Computed values

Crystal; Space group; Case; Functional; Remark; Result
MgZnO₂; Pmc2₁; B interstitial (Bᵢ), an ordered alloy, in the growth that favours it most, with chemical potentials relative to the elements of -2.01 eV for B; r2SCAN with HSE06 band edges; "a lower state may be missing; the host itself is unstable; the chemical potentials are unsure; not checked against measurements"; "formation energy E_f of the defect with charge +2 for a Fermi level at the top of the valence band -0.99 eV; formation energy E_f of the defect with charge +1 for a Fermi level at the top of the valence band 1.37 eV"
HfCp(NMe2)3 adsorbed on bare GaN(10-10); -; coverage 0.55 per nm², intact; ωB97M-V//r2SCAN+rVV10; "not checked against measurements; partly dissociated, with a bond stretched by over 18%; at best metastable, as a reacted form is lower in r2SCAN+rVV10"; adsorbate binding energy E_b (more negative = stronger binding) -4.00 eV
electron-attachment-induced cleavage of vapor-phase YCl₂(NiPr₂) into neutral YCl(NiPr₂) and the atomic chlorine anion; -; -; ωB97M-V//ωB97X-D3(BJ); not checked against measurements; thermochemical threshold at 0 K 1.96 eV
interstitial Mo in amorphous As₂Se₃; -; mean over cells' lowest sites; r2SCAN meta-GGA; "not checked against measurements; a learned potential made the glass; the guest binds to a flaw of the glass in some cells; inside a band"; "ε(+4/+5) − E_v -0.52 eV; ε(+2/+4) − E_v -0.34 eV"
Mo(211) + 16.5 N/nm² (adsorbed on the bare surface); -; removal of one surface atom as Mo(g), 0.97 nm² cell; r2SCAN+rVV10; "not checked against measurements; a rebuilt layer, which a real surface needn't reach; an upper bound; its electronic state is in doubt; r2SCAN+rVV10's magnetism here may be an artefact"; lowest-energy removal cost among the sites examined, any ligands taken off the surface 6.62 eV
a-InGaZnO (In:Ga:Zn = 3:1:2); -; "O atom (bonded to 1 In, 1 Ga and 2 Zn; 3.33 Å from the defect) at interstitial H (charge +1; as a hydroxyl; nearest metals In at 2.4 Å, In at 2.4 Å, Ga at 2.4 Å, Zn at 2.6 Å and Zn at 3.2 Å)"; HSE06 on r2SCAN geometries; "such values missed their lab check; a learned potential made the glass"; ¹⁷O NMR quadrupolar coupling parameter C_Q -2.22 MHz
bare, unpassivated NiSi(010) (space group No. 62, Pnma setting, b shortest); -; "surface Ni atom (bonded to 4 Si, and to C of the adsorbate; 0.2 Å above the adsorbate-free surface's top heavy atom) beside intact adsorbed Cr(CO)6, coverage 0.89 per nm²"; r2SCAN on r2SCAN+rVV10 geometries; "the thin slab distorts; the surface is metastable, as it has a lower form; at best metastable, as a reacted form is lower"; "Bader effective charge of nickel in the ground state -0.24 e; final-state Bader charge of Ni, including the core-hole charge 0.07 e"
neutral Si–N bond hydrolysis in Si(NH₂)₃–N(CH₃)SiH₃ (SiCN cluster model) in water; -; 3 further explicit waters, in pure water, associative path; ωB97M-V/SMD//B3LYP-D4; "this method missed its lab check; ωB97M-V's Si-N barriers are far below those from measured etch rates"; "continuum solvation contribution to the Gibbs energy of activation at 25 °C -18.4 kJ/mol; zero-point correction to the Gibbs free energy barrier at 25 °C 9.7 kJ/mol; thermal contribution to the activation enthalpy (excluding zero-point energy) at 25 °C -3.0 kJ/mol; contribution of the entropy of activation to ΔG‡ at 25 °C (−TΔS‡) 49.5 kJ/mol"
single-atom S on monolayer h-BN; -; -; r2SCAN+rVV10; -; "shortest distance to an B atom at the transition state of the lowest-barrier hop 2.97 Å; h_TS of the easiest hop (zero at the clean surface's outermost atom) 2.87 Å; q_Bader at the saddle point of the easiest hop -0.06 e; adatom local spin magnetic moment, magnitude, by Hirshfeld analysis at the saddle of the minimum-barrier hop 1.83 μ_B"
H-terminated Si(110) (one H per surface Si atom); -; "etch step (*Si)Si(OH)3 + H2O(g) → *SiH + Si(OH)4(g) (H2O breaking the last Si-Si back bond; once the site has reacted with 2 H2O), 1.25 nm² cell"; rev-vdW-DF2//r2SCAN+rVV10; "r2SCAN+rVV10 missed its lab check on barriers; may include the relief of strain in an etched pit"; activation energy of the reverse reaction starting from the adsorbed products 3.38 eV
clean NiAl(110) surface; -; "surface Ni atom (bonded to 6 Al and 4 Ni, and to W of the adsorbate; 0.2 Å below the adsorbate-free surface's top heavy atom) beside intact adsorbed WOCl4, coverage 1.08 per nm²"; RPBE ΔSCF on r2SCAN+rVV10 geometries; "its lab check passed, but had no case like this; partly dissociated, with a bond stretched by over 18%"; "E_B(Ni 2p3/2) (E_F = 0, calibrated to one experimental line) 853.02 eV; Ni 2p3/2 BE shift from the substrate signal 0.15 eV"
HfO2; Pca21; interstitial Cr, in the lowest form on its migration path; DFT (PBEsol); "the supercell may bias an open shell's anisotropy; not checked against measurements"; "lowest eigenvalue of the elastic dipole tensor in charge state 0 (positive for lattice expansion) 11.9 eV; intermediate eigenvalue of the elastic dipole tensor in charge state 0 (positive for lattice expansion) 15.0 eV; P_1 in the 0 charge state (elastic dipole principal values ordered P_1 ≥ P_2 ≥ P_3, positive for dilatation of the crystal) 16.8 eV"